Simulation summary

| Formula | Space group | System | Functional | Remark | Result |
|---|---|---|---|---|---|
| epitaxial V strained to the in-plane lattice of Ni(110) | - | 3-ML overlayer | r2SCAN+rVV10 | - | work function 4.09 eV; shortest distance from the first layer to substrate Ni 2.46 Å; Bader charge per atom of the first layer 0.56 e; magnitude of the top layer's Hirshfeld spin moment per atom 1.30 μB; top layer's d-band centre relative to the Fermi level 0.64 eV |
| hafnon (hafnium orthosilicate) | - | point defect V_Hf, charge -2, atom: Hf with 7 O at 1.96 to 2.22 Å, 3.6 Å from the defect | r2SCAN ΔSCF | such values missed their lab check, which had only other elements; the frozen core may make Hf's shifts 10 to 20% too large | core-level Hf 4f binding-energy shift (relative to the perfect crystal) -0.73 eV; initial-state part of the Hf 4f shift (relative to the perfect crystal) -0.79 eV; final-state (screening) part of the Hf 4f shift (relative to the perfect crystal) 0.06 eV |
| elementary step CH3C(O)CH2O* + * → CH2C(O)CH2O* + H* on Cu(111) | - | - | rev-vdW-DF2 | this method missed its lab check | activation barrier from the adsorbed reactant 1.17 eV |
| the reaction Ru(acac)2(CO)2(g) → Ru(s) + 5/2 C2H4(g) + 6 CO(g) + CH4(g) | - | acac: acetylacetonate | CCSD(T) with measured sublimation enthalpies | - | reaction enthalpy at 298 K 4.84 eV |
| α-As2Te3 | C2/m | Y on As's site, on the 4i site with 3 Te neighbours at a mean 2.67 Å | r2SCAN+rVV10 | - | Bader charge of the Y atom (defect charge 0) 1.78 e |
| clean (110) surface of AlAs | - | reaction PH3(g) → PH2* + H* (dissociative adsorption; PH2 goes to the Al atom and H to the As atom) at two bonded surface atoms (bare Al and bare As), 1.36 nm² simulation cell | r2SCAN+rVV10 | not checked against measurements | adsorption energy before reaction (negative if bound) -1.01 eV; reaction energy (from the separated reactants to the product) -0.66 eV |
| CH3NH2 adsorbed on Co/Si-terminated CoSi2(110) | - | - | detailed balance with unit sticking on optB88-vdW//rev-vdW-DF2 | the same calculation in rev-vdW-DF2 missed its lab check on binding energies | log10 of the desorption rate constant in s⁻¹ (200 °C) 4.6; log10 of the desorption rate constant in s⁻¹ (300 °C) 6.6; log10 of the desorption rate constant in s⁻¹ (400 °C) 8.1 |
| gaseous InMeF2⁻ | - | doublet, anion of: difluoro(methyl)indium | ωB97X-D3(BJ) | - | zero-point energy 1.018 eV; lowest harmonic wavenumber 40 cm-1; highest harmonic wavenumber 3140 cm-1 |
| dissociative electron attachment to gas-phase TaCl5(py) yielding Cl⁻ and TaCl4(py) | - | py: pyridine | B2GP-PLYP-D3(BJ)//ωB97X-D3(BJ) | not checked against measurements | thermochemical threshold energy at 0 K 0.34 eV |
| electron-impact fragmentation of Ti(SH)2 gas into the positive ion Ti(SH)⁺ and the negative ion SH⁻ | - | - | PBE0-D3(BJ)//ωB97X-D3(BJ) | not checked against measurements | thermochemical threshold energy at 0 K 8.21 eV |
| halite-type GaN with dysprosium replacing 16.7% of the host cations | - | stress-free, Ga40Dy8N48 SQS supercell, one configuration | HSE06 on r2SCAN+rVV10 geometries | the same calculation in r2SCAN+rVV10 missed its lab check | energy relative to the wurtzite phase 684.2 meV per formula unit |
| non-crystalline In–Ga–Zn oxide with [In]:[Ga]:[Zn] = 4:1:1 | - | O atom (bonded to 3 In and 1 Zn; 3.65 Å from the defect) at an O vacancy (charge 0; the missing O was bonded to 1 In, 1 Ga and 2 Zn; nearest metals Ga at 1.6 Å, In at 1.7 Å, Zn at 2.4 Å, Zn at 2.5 Å and Zn at 3.5 Å) | LAK on r2SCAN geometries | such values missed their lab check; a learned potential made the glass | quadrupole coupling C_Q of ¹⁷O 2.41 MHz |
| amorphous In-Ga-Zn oxide (In:Ga:Zn = 3:1:1) | - | Ga atom (bonded to 4 O; 3.23 Å from the defect) at interstitial H (charge -1; as H on metal; nearest metals In at 1.9 Å, In at 1.9 Å, Ga at 2.7 Å, Zn at 3.0 Å and Zn at 3.0 Å) | LAK on r2SCAN geometries | such values missed their lab check; a learned potential made the glass; usually not the lowest form at this charge; includes a lasting rearrangement of the glass | quadrupole coupling C_Q of ⁷¹Ga -19.6 MHz |
| one Cl2 molecule on free-standing graphene with a six-atom hole (one ring) whose 6 rim atoms are replaced by O | - | at the transition state for passing through | r2SCAN+rVV10 | - | widening of the opening (mean in-plane move of the nearest atoms away from the guest) 0.02 Å; largest displacement of an atom of the sheet 0.05 Å; deformation energy of the sheet 0.03 eV; net spin moment 0.00 μB |
| amorphous Si3N4 with 4.3×10¹⁴ cm⁻² NH2 and 4.3×10¹⁴ cm⁻² NH | - | Mo(CO)6 adsorbed on a full inhibitor layer of butanal (bound by butanal → C4H8O*; 0.9 per nm²), cell footprint 1.16 nm², gas pressure set to 10 Pa | transition-state theory on r2SCAN+rVV10 | not checked against measurements; one patch of a glass that a learned potential made; the slab has a lower form; with estimated vibrations | log10 of the equilibrium fractional coverage by the intact molecule, ignoring reactions (250 °C) -7.7 |
| cyclo[C(CH3)N(CH3)SiHN(CH3)]* → cyclo[C(CH3)N(CH3)SiN(CH3)]* + H* on Co(0001) | - | - | optB88-vdW//rev-vdW-DF2 | not checked against measurements | reaction energy (each species adsorbed separately) -0.14 eV |
| third transition state in the aqueous cleavage of the Si-Ge bond of SiH2(GeH3)-GeH3 (a cluster model of SiGe) by HO2⁻ (keeping its O-O bond) | - | 3 further explicit waters, etchant at 1 mol/L, associative path; at this point: H transfer | B3LYP-D4/C-PCM | - | Si-Ge distance (bond to the leaving group) 4.586 Å; magnitude of the imaginary frequency 1296 cm-1 |
| *Al(CH3)2Cl + *CoCl2 → *Al(CH3)2Cl2 + *CoCl on the mixed Al/Co-terminated CoAl(110) surface | - | - | r2SCAN+rVV10//rev-vdW-DF2 | this method puts whole depositions too far uphill; the energy of spin polarization is rev-vdW-DF2's; a bond is so stretched that an adsorbate may be little more than its pieces; a pose with a barely broken bond is lower; the program warned about an electronic state; the slab's lower magnetic state isn't used | reaction energy (each species adsorbed separately) -0.60 eV |
| aqueous Ge(SiH3)(OH)2-SiH3 + H2F3⁻ reaction (Ge–Si cleavage, SiGe cluster model) | - | explicit solvation by 3 further H2O, 1 mol dm⁻³ etchant, associative mechanism as an alternative to the lowest route found | ωB97M-V/C-PCM//B3LYP-D4 | this method missed its lab check; ωB97M-V's barriers for Ge and SiGe are far above those from measured etch rates | Gibbs energy barrier at 25 °C (largest rise from the reactants or any minimum reached first) 140.1 kJ/mol |
| a-SiO2 (4.1 OH/nm²) | - | reaction O-H* + MoCl5 → O-MoCl4* + HCl at a full inhibitor layer of ethanol (bound by EtOH + OH* → C2H5O* + H2O; 3.4 per nm²), less one molecule per cell,, 1.45 nm² periodic slab model | HSE06-D3(BJ)//r2SCAN+rVV10 | not checked against measurements; one patch of a glass that a learned potential made; the slab has a lower form | reaction energy (from the separated reactants to the separated products) -0.61 eV |
| Y/F co-substituted polar orthorhombic HfO2, Y at 6.25% of the cation sublattice and F at 3.12% of the anion sublattice | - | zero stress, one Hf30Y2O62F2 SQS supercell, coherent switching path through the t-phase | DFT-PBEsol | the same calculation in r2SCAN+rVV10 missed its lab check; the tetragonal structure is distorted; real films switch at far lower fields | intrinsic coercive field from the path's steepest slope (forward) 17.6 MV/cm; intrinsic coercive field from the path's steepest slope (backward) 15.9 MV/cm |
| gaseous Fe(OAc)2⁺ | - | sextet, cation of: bis(acetato)iron | B2GP-PLYP-D3(BJ)//ωB97X-D3(BJ) | - | electronic energy of the quartet relative to the sextet 0.29 eV |
| non-crystalline In–Ga–Zn oxide with [In]:[Ga]:[Zn] = 5:1:6 | - | O atom (bonded to 3 In; to 4 In without the defect; 2.65 Å from the defect) at an O vacancy holding one H (charge +1; as H on metal; the missing O was bonded to 1 In, 1 Ga and 1 Zn; nearest metals Ga at 1.8 Å, Zn at 2.0 Å, In at 2.5 Å, Zn at 3.3 Å and In at 3.8 Å) | HSE06 on r2SCAN geometries | such values missed their lab check; a learned potential made the glass | quadrupole coupling C_Q of ¹⁷O 5.32 MHz |
| bare monoclinic WO3(001) | - | ordered monolayer of the carboxylic acid C13H26O2 (R-COOH → RCOO* + H*, R = dodecyl, H* on a surface anion), 1.84 molecules per nm², 1 per cell | rev-vdW-DF2 | this kind of calculation missed its lab check; protons moved, so the layer isn't quite the equation's product | monolayer thickness (from the uncoated surface's top atom to the molecules', not counting H) 5.9 Å |
| HF-adsorbed a-HfO2 (5.0 HF/nm², initially bare surface) | - | removal of one surface atom as HfF4(g), in-plane supercell area: 1.20 nm2 | r2SCAN+rVV10 | not checked against measurements; a rebuilt layer, which a real surface needn't reach; an upper bound; one patch of a glass that a learned potential made | removal energy (at the easiest site found, with any ligands taken from the surface) 5.73 eV |
| gaseous HfI⁻ | - | anion of: hafnium monoiodide | ωB97M-V//ωB97X-D3(BJ) | - | ground-state spin multiplicity 3 |
| gallium(III) nitride | - | point defect N_Ga, charge -1, spin 1/2, about Cs symmetry, nucleus: N with 3 Ga at 1.85 to 1.86 Å, 2.65 Å from the atom with the most spin | DD-PBE0 on HSE06 geometries | - | isotropic ¹⁴N hyperfine coupling a 13.6 MHz; axial ¹⁴N hyperfine coupling b (A∥ = a + 2b) 3.04 MHz; quadrupole coupling eQVzz/h of ¹⁴N -2.10 MHz; net spin on the atom (in its Voronoi cell) 0.057 electrons |
| the (411) twin boundary in C11b WSi2 | - | - | LAK + Landauer transport | the same calculation in r2SCAN missed its lab check on pure metals' clean boundaries; sensitive to the cell, as the crystal has few channels | specific resistance 26.7 fΩ m²; mean electron reflection probability 77.6 %; Landauer conductance per area 0.02903 ×10¹⁵ S/m² |
| D024 Pd3Zr | - | r2SCAN-optimized geometry | PBEsol + Boltzmann transport with a constant mean free path | not checked against measurements | transverse orbital magnetoresistance Δρ/ρ (averaged over three axes, with field times mean free path at 100 T nm) 0.78 %; transverse orbital magnetoresistance Δρ/ρ (averaged over three axes, with field times mean free path at 1000 T nm) 35 %; longitudinal orbital magnetoresistance Δρ/ρ (averaged over three axes, with field times mean free path at 100 T nm) 0.15 %; longitudinal orbital magnetoresistance Δρ/ρ (averaged over three axes, with field times mean free path at 1000 T nm) 4.3 % |
| the reaction HCOOH* → COOH* + H* on Mo(110) | - | - | harmonic transition-state theory on optB88-vdW//rev-vdW-DF2 | the same calculation in rev-vdW-DF2 missed its lab check on barriers | log10 of the forward rate constant in s⁻¹ (200 °C) 9.4; log10 of the forward rate constant in s⁻¹ (300 °C) 10.1; log10 of the forward rate constant in s⁻¹ (400 °C) 10.7; log10 of the backward rate constant in s⁻¹ (300 °C, per site at unit coverages) 5.5; log10 of the reaction probability per collision from the gas (300 °C) 0.0 |
| O vacancy with added Cl near the amorphous HfO2/amorphous In2O3 interface | - | 6.5 Å deep in a-In2O3, measured from interface 1 | DFT-HSE06 | one site in one model; shallow levels aren't counted | stable charge across the gap of amorphous In2O3 1 e |
| AlMe3 adsorbed on Ge(111), with one H on each top Ge atom | - | coverage 0.80 per nm², intact | r2SCAN+rVV10 | - | net Bader charge on the adsorbate 0.00 e; vacuum level shift on adsorption 0.31 eV |